Formula	Theory	Remark	Result
Nb substituting for Mo next to Cl substituting for S in free-standing single-layer 2H-MoS2	rev-vdW-DF2	a lower bound, as the guest's own compounds aren't counted; not checked against measurements	defect formation energy (DFE) for charge state 0 (Mo-rich, Nb source: bcc Nb, Cl source: Cl2 gas) -2.22 eV; defect formation energy (DFE) for charge state 0 (S-rich, Nb source: bcc Nb, Cl source: Cl2 gas) -3.55 eV
Zr-for-Se substitution in a freestanding 2H-phase WSe2 monolayer	rev-vdW-DF2	a lower bound, as the guest's own compounds aren't counted; not checked against measurements	neutral defect formation energy under W-rich conditions, with μ_Zr referenced to hcp Zr 1.74 eV; neutral defect formation energy under Se-rich conditions, with μ_Zr referenced to hcp Zr 2.48 eV
Y_W + H adatom pair in a suspended 2H-WS2 monolayer	rev-vdW-DF2	the same atoms are lower as another defect; not checked against measurements	formation energy when neutral (from hcp Y, H2 gas and bcc W) 1.14 eV
Ag-for-Mo substitution in a freestanding 2H-phase MoTe2 monolayer	r2SCAN+rVV10	not checked against measurements	energy to form the neutral defect, taking Ag(fcc) and Mo(bcc) as reference states 3.70 eV